Calculated properties

α-quartz SiO2 (space group P3221), C on Si's site next to Zr on Si's site, charge 0, C1 symmetry, local vibrational mode: the 4th highest of 5, in a phonon gap
functional: DFT-r2SCAN
remark: its lab check passed, but had no case like this; the structure may be metastable in r2SCAN
harmonic wavenumber: 938 1/cm
vibrational frequency in the harmonic approximation with the defect's C labelled as ¹³C rather than ¹²C: 926 1/cm

the gas-phase ligand exchange Ni(CH2CHCH2)Cp + SiH2Cl2 → NiCpCl + SiH2ClCH2CHCH2
functional: PW6B95-D3(BJ)//ωB97X-D3(BJ)
remark: not checked against measurements
H(TS) − H(separated reactants) at 298 K on the triplet (S = 1) surface: 72.0 kJ/mol

InGaZnO4 (amorphous, quench rate = 270 K/ps), O atom (bonded to 1 In and 2 Ga at 1.82 to 2.15 Å), defect-free, quenched sample 8
functional: DFT-r2SCAN
remark: such values missed their lab check; a learned potential made the glass
¹⁷O quadrupolar coupling constant C_Q: 4.62 MHz
η (EFG): 0.33

β-Si3N4 (space group P63/m), C on N's site next to C on Si's site, charge +2, spin 1/2, on the N site with 3 Si at a mean 1.73 Å, about Cs symmetry, nucleus: N with 3 Si at 1.73 to 1.76 Å, 3.04 Å from the atom with the most spin, mean of 2 alike
functional: r2SCAN on HSE06 geometries
remark: in a test radical the isotropic part was over 25% off the all-electron value
isotropic hyperfine parameter A_iso of ¹⁴N: 3.46 MHz
nitrogen-14 anisotropic hyperfine parameter (A∥ − a)/2: 1.26 MHz

w-AlN:Sc with Sc at 25% of cation sites, (0001) film at +3% biaxial strain, one quasi-random Al36Sc12N48 cell
functional: DFT-PBEsol
remark: the same calculation in r2SCAN+rVV10 missed its lab check
kt2 (electromechanical coupling): 37.9 %

perovskite-phase SrTiO3, (001) film at -2% biaxial strain, space group I4cm, pseudocubic axes a ≤ b
functional: DFT (LDA)
remark: not checked against measurements; omits the quantum motion that keeps real SrTiO3 non-polar
average Ti polar off-centering along a: 0.000 Å
average b-axis polar displacement of titanium atoms: 0.000 Å
polar displacement parallel to c averaged over titanium sites: 0.079 Å

monolayer MoS2, with one top S in 16 missing, etch step CHF3(g) → CHF2 (on 1 S) + F (on 2 Mo) (CHF3 breaking its C-F bond), 1.40 nm² cell
functional: rev-vdW-DF2//r2SCAN+rVV10
remark: not checked against measurements
ΔE_ads before reaction (negative if bound): -0.19 eV
reaction energy relative to the separated reactants: 1.18 eV

Zn/θ-TaN(0001) (single adatom, clean Ta-terminated surface)
functional: RPBE
remark: the same calculation in r2SCAN+rVV10 missed its lab check on metal adatoms
energy of adsorption from the free atom (negative for stable adsorption): -1.399 eV

monoclinic zirconia (space group P21/c, no. 14), Rh on the Zr site (RhZr), net spin 0 μB at charge -1 and 1 μB at charge -2
functional: DFT-r2SCAN
remark: one charge is never the lowest (negative U); this method missed its lab check
trap level E_t − E_v (-/2-): 3.37 eV
trap depth E_c − E_t (-/2-): 0.78 eV

NiSi (nickel monosilicide) (space group Pnma, no. 62), solute Al atoms, rich limits set by the pure elements or spontaneous vacancies, ignoring other compounds
functional: DFT-r2SCAN
remark: this method missed its lab check; this route is in doubt
equilibrium activation energy Q for diffusion via Si vacancies in the Ni-rich limit, measured from its lowest-energy site: 2.19 eV
equilibrium activation energy Q for diffusion via Si vacancies in the Si-rich limit, measured from its lowest-energy site: 3.14 eV

the gas-phase reaction CuI2 → CuI + I
functional: a collision-limit estimate on PBE0-D3(BJ)
remark: not checked against measurements; spin-orbit coupling is treated only roughly
common logarithm of an upper bound on the high-pressure-limit rate constant in s⁻¹ at 200 °C: -3.6
common logarithm of an upper bound on the high-pressure-limit rate constant in s⁻¹ at 300 °C: -0.2
common logarithm of an upper bound on the high-pressure-limit rate constant in s⁻¹ at 400 °C: 2.3

BaSi (space group Cmcm), r2SCAN structure, axes c < a < b
functional: r2SCAN with spin–orbit coupling + Boltzmann transport with a constant relaxation time
remark: the same calculation in r2SCAN missed its lab check on Hall coefficients for a constant mean free path; the mean Hall coefficient's sign depends on the scattering that is assumed; so anisotropic that a polycrystal's value can lie far from the mean
ordinary Hall effect (OHE) coefficient in a weak a-axis magnetic field at 295 K (negative for electrons): -39.2 ×10⁻¹⁰ m³/C
weak-field ordinary Hall coefficient at 295 K with the magnetic field along the b axis: 115 ×10⁻¹⁰ m³/C
ordinary part of the weak-field Hall coefficient at 295 K for H//c (R_H < 0 if electron-like): -14.6 ×10⁻¹⁰ m³/C
orientationally averaged weak-field ordinary Hall coefficient at 295 K: 20.5 ×10⁻¹⁰ m³/C

Ge(111), with one H on each top Ge atom, etch step (*Ge)3GeH + H2O(g) + H2O(g) → (*Ge)2GeH(OH) + *GeH + H2O(g) (H2O breaking the Ge-Ge back bond, with a second H2O as the proton's relay), 1.25 nm² cell
functional: HSE06-D3(BJ)//r2SCAN+rVV10 with a ωB97M-V cluster correction
remark: r2SCAN+rVV10 missed its lab check on barriers
intrinsic activation barrier (referenced to the adsorbed reactants): 2.88 eV
E(TS) − E(separated reactants): 2.41 eV
backward activation energy E_a,b (adsorbed products as reference): 1.72 eV
overall activation energy (maximum energy rise from any state to any later state, desorption included): 2.88 eV

gaseous AlCl2(NMe2)
functional: PBE0-D3(BJ)
magnitude of the dipole moment: 2.26 D
HOMO level: -6.86 eV
calculated HOMO-LUMO energy gap: 6.00 eV
ZPVE: 225.8 kJ/mol
standard molar entropy at 298 K: 379 J/(mol K)
strongest IR band position (harmonic): 611 1/cm

PdSrSi (space group P213, no. 198), r2SCAN structure
functional: r2SCAN with spin–orbit coupling + Boltzmann transport with a constant mean free path
remark: the same calculation in r2SCAN missed its lab check
ordinary Hall coefficient R_0 in the weak-field limit at 295 K (negative for electron-like carriers): 11.5 ×10⁻¹⁰ m³/C

H⁺ release from aqueous [VO(C2HO4)(OH)(H2O)2]⁺ to form dissolved [VO(C2O4)(OH)(H2O)2], ligand, in any protonation state: oxalate
functional: ωB97M-V/SMD//B3LYP-D4 with no outer waters and a literature proton hydration energy
remark: this method missed its lab check; the method's mean absolute error on like measurements is 4.1 log units
acid dissociation exponent at 25 °C: -11.9
standard Gibbs energy of reaction (Δ_rG°) at 25 °C: -67.6 kJ/mol

amorphous In-Ga-O with In:Ga = 3:1, O atom (bonded to 4 In at 2.10 to 2.31 Å) (the lower in coupling of 2 such), defect-free, quenched sample 4
functional: LAK on r2SCAN geometries
remark: such values missed their lab check; a learned potential made the glass
¹⁷O quadrupolar coupling constant C_Q: -2.11 MHz

gas-phase electron-impact dissociative ionization FeCl2(CO)3 + e⁻ → Cl⁺ + FeCl(CO)3 + 2e⁻
functional: PBE0-D3(BJ)//ωB97X-D3(BJ)
remark: not checked against measurements; a ground state's spin is unsure
thermodynamic threshold energy at 0 K: 15.69 eV

gas-phase reaction Bi(tBu)3 → Bi(tBu)2 + tBu
functional: ωB97M(2)//PBE0-D3(BJ)
remark: not checked against measurements
bond dissociation enthalpy at 298 K: 177.3 kJ/mol

CH3N(CH)CHCHN(CH2)CH2* ⟶ CH3N(C)CHCHN(CH2)CH2* + H* at the Ni-terminated (100) facet of δ-phase Ni2Si (lattice constants b < a < c)
functional: optB88-vdW//rev-vdW-DF2
remark: the same calculation in rev-vdW-DF2 missed its lab check
activation barrier relative to the adsorbed reactant: 0.97 eV

reaction RuF2Cl2(g) + e⁻ → RuFCl2(g) + F⁻(g)
functional: ωB97M-V//ωB97X-D3(BJ)
remark: not checked against measurements; a ground state's spin is unsure
thermodynamic threshold energy at 0 K: -0.26 eV

Al(N(CH3)2)I adsorbed on Al-terminated γ-TiAl(110)
functional: r2SCAN+rVV10//rev-vdW-DF2
remark: the same calculation in rev-vdW-DF2 missed its lab check; the slab's lower magnetic state isn't used
formation energy with Al(s), CH4(g), NH3(g), HI(g) and H2(g) as reference species: -1.43 eV

substitutional Y on the Zr site with a paired O vacancy at the 180° domain boundary on the (010) plane in polar Pca2₁ ZrO2, with the tetragonal pattern reversed and the polar layers in register, which is locally Pbca, charge +1, defect at (0, 0, 0) and (-0.25, -0.25, 0.25) of the non-polar parent's cell, 3-fold O site, one defect per 54 Å² of wall, wall moving with oxygen crossing the cation plane
functional: r2SCAN+rVV10
remark: not checked against measurements
clean-wall barrier for an equal wall area: 0.656 eV

Σ3 (55-1)/(117)[1-10] asymmetric tilt grain boundary in fcc Cu
functional: LAK + Landauer transport
remark: the same calculation in r2SCAN missed its lab check
specific resistance: 0.108 fΩ m²
electron reflection coefficient R (mean), (55-1) side incidence: 12.6 %
electron reflection coefficient R (mean), (117) side incidence: 9.27 %
ballistic Landauer conductance per unit area: 1.017 ×10¹⁵ S/m²